Calculations on Nb14MoSn (P4/mmm) with r2SCAN yield an absorption of a small sphere in water (400 to 700 nm) of 13 μm²/μm³ and an absorption of a small sphere in water (700 to 1350 nm) of 3.5 μm²/μm³.

With r2SCAN, we obtain for Sc3Ru3AlGe2 (P-62m, no. 189) an absorption of a small sphere in water (400 to 700 nm) of 11 μm²/μm³ and an absorption of a small sphere in water (700 to 1350 nm) of 3.5 μm²/μm³.

With r2SCAN, we obtain for triiron nitride (C2221, no. 20) an absorption of a small sphere in water (400 to 700 nm) of 15 μm²/μm³ and an absorption of a small sphere in water (700 to 1350 nm) of 4.5 μm²/μm³.

With r2SCAN, we obtain for Ba2Ag6ZnGa (R-3m, no. 166) an absorption of a small sphere in water (400 to 700 nm) of 32 μm²/μm³ and an absorption of a small sphere in water (700 to 1350 nm) of 6.2 μm²/μm³.